{"compound": "the second transition state in the aqueous oxidation of the Al-As bond of Al(OH)2(H2O)-AsH2 (a cluster model of AlAs) by H2O2", "system": "3 further explicit waters, etchant at 1 mol/L, multistep oxidation; at this point: 2 H transfers", "method": "B3LYP-D4/C-PCM", "length of the Al–As bond to the leaving group [Å]": 2.459, "absolute value of the imaginary frequency [cm-1]": 347}